First-principles data

Q: What does DFT (PBEsol) give for Ba6NiIn2 in P-62m, no. 189?
A: The bulk modulus is 17 GPa.

Q: What does r2SCAN+D4 give for SbTeBr in Pnma, no. 62?
A: The bulk modulus is 18 GPa.